Simulation summary

1. ordered Ta0.5Nb0.5 (Pm-3m, cubic): isotropic Eliashberg theory in PBEsol, with spin-orbit coupling superconducting critical temperature Tc (isotropic Migdal–Eliashberg, SOC included) 10.7 K
2. B2 MgTl (Pm-3m): isotropic Eliashberg theory in PBEsol, with spin-orbit coupling superconducting critical temperature Tc (isotropic Migdal–Eliashberg, SOC included) 2.0 K
3. ReTc3 (Pm-3m): isotropic Eliashberg theory in PBEsol, with spin-orbit coupling superconducting critical temperature Tc (isotropic Migdal–Eliashberg, SOC included) 14.7 K
4. barium platinum antimonide (BaPtSb) (P-6m2, hexagonal): isotropic Eliashberg theory in PBEsol, with spin-orbit coupling superconducting critical temperature Tc (isotropic Migdal–Eliashberg, SOC included) 3.5 K